Calculated properties

At the r2SCAN+D3(BJ) level, Al₂SnSe in I-42d, #122 shows a V/N of 26.5 Å³ per atom.
At the MACE-MPA-0 (machine-learned potential) level, CaAl₂SnO₆ in R3, #146 shows an arithmetic mean of the Voigt and Reuss shear moduli of 84.02 GPa, a Young's modulus (Voigt–Reuss–Hill average) of 214.0 GPa, an elastic constant C11 of 325.4 GPa, an elastic constant C12 of 139.2 GPa, an elastic constant C13 of 68.77 GPa and an elastic constant C33 of 246.0 GPa.
At the PBEsol level, Y₂CS in P6₃/mmc, #194 shows an elastic constant C44 of 76.31 GPa, an isotropic Poisson ratio (VRH) of 0.221, a polycrystalline longitudinal sound velocity of 6.588 km/s, a speed of sound (shear waves, polycrystal) of 3.944 km/s and a Debye temperature derived from elastic moduli of 490.4 K.
At the r2SCAN+D3(BJ) level, Li₂BiSbS₄ in P2/m, #10 shows a lowest q = 0 optical phonon frequency ν_opt (minus sign if imaginary) of -70.50 1/cm, a mean high-frequency relative permittivity of 9.480 and an orientationally averaged refractive index in the long-wavelength limit of 3.079.